Formula; Space group; System; Method; Remark; Result; experiment
BaSr2Ga; P4/mmm; -; BLYP; -; mean atomic volume 45.6 Å^3/atom; -
CaAg2In; Fm-3m; -; TM; -; mean atomic volume 20.9 Å^3/atom; -
KGaSiSeS3; P1; -; r²SCAN; doubtful; harmonic mean of the directional hole effective masses 2.253 m_e; -
YInN2; P3m1; -; GW (G₀W₀@PBE); -; calculated direct band gap 1.285 eV; -
TaTiSiC3; P3m1; -; r²SCAN; -; "crystallographic density D_x 6.489 g/cm^3; mean distance to the closest neighbouring atom 1.980 angstrom; lattice parameter along the a axis 3.248 angstrom; unit-cell edge length c 8.207 angstrom; average distance from the Ti site to its 4 nearest neighbors 2.030 angstrom"; -
ScTaO4; Cmmm; -; SG4; doubtful; electron effective mass 0.83 m_e; -
SrCa3SiGeO8; C2; -; MACE-MPA-0 (machine-learned potential); -; "shear sound speed (polycrystalline) 3.402 km/s; Debye characteristic temperature from elastic data 463.4 K"; -
TiMnSn2O8; Immm; -; rVV10+U; -; net magnetization 0.25 μ_B/atom; -
Si2STe3; Cm; -; HSE06+D3(BJ); -; calculated band gap 1.09 eV; -
SrAg; Pm-3m; -; r2SCAN+D3(BJ)+SOC; -; "D(E) averaged from about 0.2 eV below to about 0.2 eV above E_F 0.749 states/eV per atom; average v_F 6.391 10⁵ m/s"; -
BaRhPO6; P312; -; GGA-PBEsol; without LO-TO splitting; top zone-centre optical mode 731 1/cm; -
Sc3CoIn2; P4/mmm; -; PBEsol+SOC; -; "D(E) averaged from about 0.2 eV below to about 0.2 eV above E_F 0.525 states/eV per atom; largest single-site spin moment (m_max) 0.813 Bohr magnetons; maximum absolute site-resolved orbital moment m_orb 0.040 Bohr magnetons"; -
LiAgBiAsO6; R3; -; GGA-PBEsol; -; "isotropic shear modulus μ (Hill approximation) 21.16 GPa; VRH Young's modulus 56.53 GPa; Γ-point frequency of the computational cell's topmost phonon branch 616.4 1/cm; polycrystalline Poisson's ratio ν (Hill average) 0.336"; -
BiGaO2S; P4mm; -; HSE06+BSE; -; refractive index at λ = 589 nm from the Bethe–Salpeter equation 2.837; -
YZnAsO; P4/nmm; -; HSE; doubtful: it includes the strain energy of another functional's geometry; E_form -2.01 eV/atom; -
TiGaSi; Cmcm; (001) in-plane biaxial strain of -2.4%; r2SCAN+SOC; -; "D(E) averaged from about 0.2 eV below to about 0.2 eV above E_F 0.466 states/eV per atom; strain energy 13.31 meV atom⁻¹; mean in-plane stress σ_∥ (positive = tensile) -6.330 GPa"; -
TiMoGe4; F222; -; GGA-PBEsol; -; bulk resistivity at room temperature 53.3 μΩ·cm; -
ScTiFe4; F-43m; -; GGA-PBEsol; doubtful; bulk modulus B_0 160 GPa; -
YFeSi; P4/nmm; -; GGA-PBEsol; -; E_form -0.72 eV/atom; -
Ba2ZrTiO6; Fm-3m; -; GGA-PBEsol; -; ε(0) 115.1; -
SrSe2; C2/c; -; HSE; -; calculated band gap 1.49 eV; -
Zr2MoSi6; C222; -; LDA; -; D(E) averaged from about 0.2 eV below to about 0.2 eV above E_F 0.263 states/eV per atom; -
In5Al2As7; R3m; -; HLE16; -; electron effective mass 0.04 m_e; -
barium carbonate (BaCO3); R3m; (0001) in-plane biaxial strain of +0.5%; MACE-MPA-0+D3(BJ) (machine-learned potential); -; "strain energy 0.257 meV atom⁻¹; mean in-plane stress σ_∥ (positive = tensile) 0.530 GPa"; -
HfTiN2; I41/amd; -; r²SCAN; -; D(E) averaged from about 0.2 eV below to about 0.2 eV above E_F 0.379 states/eV per atom; -
CeZrPd2Sb2; P-3m1; -; LDA; not the ground state; E_form -0.86 eV/atom; -
ordered Sn0.375Ge0.375Si0.25; P3m1; -; r²SCAN; -; "lattice parameter along the a axis 4.203 angstrom; unit-cell edge length c 13.84 angstrom; crystallographic density D_x 4.944 g/cm^3; mean distance to the closest neighbouring atom 2.537 angstrom"; -
ordered MgSe0.5Te0.5; R-3m; -; GGA-PBEsol; -; ε(0) 20.5; -
zinc-blende BeSe; F-43m; at 20 GPa; DSH; -; calculated band gap 3.54 eV; BeSe (F-43m) at ambient pressure: band gap 4.0 eV
Cs2CaO2; P-3m1; -; GGA-PBEsol; without LO-TO splitting; top zone-centre optical mode 404 1/cm; -
CaLaAuZn; F-43m; -; GGA-PBEsol; -; calculated band gap 0.00 eV; -
Mg3Zr2TiN6; C2/m; -; r2SCAN-L; doubtful; electron effective mass 0.43 m_e; -